Calculated properties

Compound	Space group	Case	Theory	Calculated band gap Eg [eV]	experimental value
iron monoboride	Cmcm	under +4.5% shear between [100] and [001]	HSE06	0.00	unstrained FeB (Pnma): band gap = 0 eV (a metal, no gap)
TiZrTe4	P2/m	-1% strain applied along the [001] axis	HSE03+SOC	0.00	-